Simulation summary

| crystal | symmetry | case | functional | remark | result | observed |
|---|---|---|---|---|---|---|
| trigonal WMoSe₃Te | P3m1 | - | GGA-PBE | - | calculated width of the largest electronic gap close to E_F 0.682 eV; calculated E_LUMO − E_HOMO 0.682 eV | - |
| monoclinic CsH₂PO₄ | P2₁/m | neutral vacancy on the hydrogen sublattice (V_H) (1-fold site), periodic cell with 32 atoms | LDA | - | calculated width of the largest electronic gap close to E_F 5.336 eV; calculated E_LUMO − E_HOMO 0.000 eV | - |
| hexagonal TiSiO₄ | P6̄m2 | neutral vacancy on the oxygen sublattice (V_O) (next to 2 Si), periodic cell with 36 atoms | GGA-PBEsol | - | calculated width of the largest electronic gap close to E_F 3.291 eV; calculated E_LUMO − E_HOMO 3.291 eV | - |
| tetragonal BeTeO₄ | I4̄ | neutral vacancy on the oxygen sublattice (V_O), periodic cell with 30 atoms | GGA-PBEsol | doubtful | calculated width of the largest electronic gap close to E_F 2.106 eV | - |
| CuAu-ordered InGaP₂ | - | magnesium atom occupying an indium lattice site (Mg_In), 1 of 8 replaced | PBEsol+D3(BJ) | - | calculated width of the largest electronic gap close to E_F 0.813 eV; calculated E_LUMO − E_HOMO 0.000 eV | undoped InGaP2 (phase not stated): band gap = 1.86 eV (lattice-matched to GaAs; varies with ordering) |
| As2S3 | C2/m | Sn substituting for As (3-fold site), 25% Sn | LDA | doubtful: it relaxed to a cell whose proportions differ from the given one's by over 8% | calculated width of the largest electronic gap close to E_F 0.340 eV; calculated E_LUMO − E_HOMO 0.000 eV | undoped As2S3 (amorphous): optical gap = 2.34 eV (optical absorption) |
| spinel CdIn₂O₄ | - | - | PBE+D3(BJ) | - | calculated width of the largest electronic gap close to E_F 1.032 eV; calculated E_LUMO − E_HOMO 1.032 eV | - |
| Mo4S7Se | Cm | - | rev-vdW-DF2 | - | calculated width of the largest electronic gap close to E_F 0.737 eV; calculated E_LUMO − E_HOMO 0.737 eV | - |
| monoclinic Sn₃Si₃N₈ | Pm | - | HSEsol | - | calculated width of the largest electronic gap close to E_F 2.826 eV; calculated E_LUMO − E_HOMO 2.826 eV | - |
| zinc-blende GaP | F-43m | - | r²SCAN+D3(BJ)-ATM | - | calculated width of the largest electronic gap close to E_F 1.908 eV; calculated E_LUMO − E_HOMO 1.908 eV | band gap = 2.27 eV (zincblende, 300 K) |
| hexagonal Mg₂ZnO₃ | P6̄m2 | gallium atom occupying a zinc lattice site (Ga_Zn), 1 of 6 replaced | r²SCAN | - | calculated width of the largest electronic gap close to E_F 2.303 eV; calculated E_LUMO − E_HOMO 0.000 eV | - |
| orthorhombic HfZr₃O₈ | Amm2 | neutral vacancy on the oxygen sublattice (V_O) (site 3 of 6), periodic cell with 24 atoms | HSE06@PBE | - | calculated width of the largest electronic gap close to E_F 3.757 eV; calculated E_LUMO − E_HOMO 2.005 eV | - |
| monoclinic Cd₄SSe₃ | Cm | - | LDA | - | calculated width of the largest electronic gap close to E_F 0.500 eV; calculated E_LUMO − E_HOMO 0.500 eV | - |
| GeSi2N4 | Pm | C substituting for N (site 5 of 8), 1 in 16 | HSE06@PBE | - | calculated width of the largest electronic gap close to E_F 2.634 eV; calculated E_LUMO − E_HOMO 1.913 eV; total spin moment m_s of the cell 1 μB; largest local spin magnetic moment μ_spin 0.224 μB | - |
| cubic RbCdF3 | Pm-3m | neutral Cd interstitial, 40-atom cell | HSE06@PBE | - | calculated width of the largest electronic gap close to E_F 2.871 eV; calculated E_LUMO − E_HOMO 2.871 eV | - |
| tetragonal Ga₂AlPAs₂ | I4̄m2 | - | HSE06@PBE | - | calculated width of the largest electronic gap close to E_F 2.091 eV; calculated E_LUMO − E_HOMO 2.091 eV | - |